First-principles data

compound	space group	case	expt.	theory	remark	result
(011̄5) AgSbSe₂ surface	R3̄m	-	-	r²SCAN	-	surface energy per unit area 0.23 J m-2
Rb2SiS3	C2/m	(001) surface	-	r²SCAN	-	surface energy per unit area 0.21 J m-2
gamma-Nb4N3	I4/mmm	dilute Re solute	-	r²SCAN	-	E_sol(Re) 1.73 eV; enthalpy of dissolution per Re atom at saturation 1.96 eV; lattice volume change per dissolved rhenium atom -2.7 Å3
LiMgPd2Al2	Pmc21	-	-	r²SCAN	-	volume per atom 15.1 Å³/atom
ThBi2	Pnma	(101) surface	-	r²SCAN	-	WF 3.56 eV
(103) Ti₆Mn₅Al surface	Immm	-	-	r²SCAN	-	surface energy per unit area 1.75 J m-2
chalcopyrite AgInTe₂	-	-	-	the Wannier-Mott model (on r2SCAN's masses and permittivity)	by the Wannier-Mott model	calculated binding energy of the exciton associated with the optical gap 0.01 eV
(111) 3C-SiC surface	-	-	SiC (hexagonal, P63mc): mean surface energy 3 J/m²	r²SCAN	may be polar	surface energy per unit area 4.25 J m-2